{"compound": "Al substituting for Ru at the Σ7 (321)[-111] symmetric tilt grain boundary in CsCl-type RuAl", "system": "antisite areal density 1/1.00 nm⁻²", "method": "r2SCAN", "remark": "not checked against measurements", "energy change on moving the solute from a substitutional site in bulk RuAl to the most stable segregation site [eV]": -0.60}
{"compound": "Si on the Ru site at the coincidence interface between RuAl(110) and N-terminated TiN(111)", "system": "one impurity atom per 1.64 nm², near-coincidence match of 13:21 surface cells, in-plane rotation 11.3°, misfit accommodated by straining TiN 1.7% and -1.2%", "method": "PBEsol", "remark": "not checked against measurements; an idealized interface, with no sites tried inside the TiN", "energy change on moving the solute from a substitutional site in bulk RuAl to the most stable segregation site [eV]": -1.40}
{"compound": "Co substituting for Ru at the metastable form of the coincidence interface of RuAl(110) with O-terminated α-quartz SiO2(0001)", "system": "substitutional solute on the Ru sublattice at 2.6 Å from the interfacial plane, 1.26 nm² per solute, 10:6 supercell matching, rotation 0°, in-plane strain in SiO2 of 1.1% and -1%", "method": "r2SCAN", "remark": "not checked against measurements; an idealized interface, with no sites tried inside the SiO2; the partner has distorted; the clean interface may be only metastable; the host has moments that may be an artifact; the interface was relaxed in a higher electronic state", "solute binding energy relative to a substitutional site in bulk RuAl, negative if bound [eV]": -0.68}
{"compound": "Si substituting for Al at the coincidence interface of RuAl(110) with Si-terminated 3C-SiC(111)", "system": "substituting on the most compressed Al site, one solute atom per 1.64 nm², matched at 13:20 surface cells, rotated by 16.1°, SiC strained by 0.8% and -1.3%", "method": "r2SCAN", "remark": "not checked against measurements; an idealized interface, with no sites tried inside the SiC; the host has moments that may be an artifact", "solute binding energy relative to a substitutional site in bulk RuAl, negative if bound [eV]": 0.02}
{"compound": "S substituting for Al at the coincidence interface of RuAl(110) with Ta-terminated WC-type TaN(0001)", "system": "one solute atom per 1.51 nm², matched at 6:10 surface cells, rotated by 24.7°, TaN strained by 1.6% and -0.5%", "method": "r2SCAN", "remark": "not checked against measurements; an idealized interface, with no sites tried inside the TaN", "energy change on moving the solute from a substitutional site in bulk RuAl to the most stable segregation site [eV]": -1.13}